| crystal | space group | system | method | remark | result |
|---|---|---|---|---|---|
| tetragonal Ti$_3$P | #82 | (312) surface plane | r²SCAN | - | surface energy 2.27 J/m2 |
| Fm-3m MgO(100) grown on Fm-3m PbS(100), lattice match 2 | - | - | r2SCAN+rVV10 | - | work of separation 0.465 J/m²; shortest distance across 2.74 Å; interface dipole -0.341 eV |
| film of F-43m BN(110) on Pmc2$_1$ AlGaN$_2$(100) [wurtzite (11-20)] | - | - | r2SCAN+rVV10 with HSE06 band edges | - | valence offset (film less substrate) -0.285 eV; conduction offset (film less substrate) 1.12 eV |
| film of 4H SiC(0001)A on P-3m1 HfS$_2$(0001) | - | - | r2SCAN+rVV10 with HSE06 band edges | - | valence offset (film less substrate) -1.29 eV; conduction offset (film less substrate) 0.00347 eV |
| hexagonal Ta$_2$CoB$_3$ | #191 | - | r²SCAN | - | density 12.30 g/cm³; energy above competing phases 149 meV/atom; cohesive energy 7.10 eV/atom; states at Fermi level 0.48 per eV per atom |
| monoclinic Ti$_{15}$C$_8$ | #8 | - | r²SCAN | - | bulk modulus 158 GPa |
| Ba on CdS(000-1) | - | - | r2SCAN with HSE06 band edges | this method failed a lab check: a barrier's change between two contacts on one III–V crystal; this method failed a lab check: a barrier's change between two nitrides or other such compounds on Si or Ge | electron barrier -0.244 eV; hole barrier 2.41 eV |
| Fm-3m LiBr(100) on Pnnm FeAs2(010), fit 2 | - | - | r2SCAN+rVV10 with HSE06 band edges | - | valence offset (film less substrate) -1.71 eV; conduction offset (film less substrate) 3.10 eV |
| P63/mmc WSe2(0001) on P4/nmm LaOF(001) | - | - | r2SCAN+rVV10 | - | work of separation 0.280 J/m²; shortest distance across 3.00 Å; interface dipole -0.734 eV |
| film of Fm-3m Ar(111) on C222$_1$ Y$_3$TaO$_7$(110) | - | - | r2SCAN+rVV10 with HSE06 band edges | - | valence offset (film less substrate) -3.69 eV; conduction offset (film less substrate) 1.66 eV |
| film of P-3m1 MgI$_2$(0001) on P2$_1$/m HfSe$_3$(001) | - | - | r2SCAN+rVV10 with HSE06 band edges | - | valence offset (film less substrate) -1.16 eV; conduction offset (film less substrate) 2.16 eV |
| Fm-3m SrSe(100) grown on Pa-3 MgSe$_2$(100) | - | - | r2SCAN+rVV10 | - | work of separation 0.692 J/m²; shortest distance across 2.98 Å; interface dipole -1.65 eV |
| F-43m ZnTe(110) on Fm-3m LiI(110), fit 2 | - | - | r2SCAN+rVV10 | - | work of separation 0.535 J/m²; shortest distance across 2.77 Å; interface dipole 0.461 eV |
| tetragonal Er$_2$RuIr | #123 | (210) surface plane | r²SCAN | - | surface energy 2.03 J/m2 |
| L12 LuAl$_3$ | - | - | r²SCAN | - | formation energy -0.45 eV/atom |
| R-3m PtCoO2(11-20) on P42/mnm MgSb2O6(100) | - | - | r2SCAN+rVV10 | - | shortest distance across 1.78 Å; interface dipole -2.30 eV |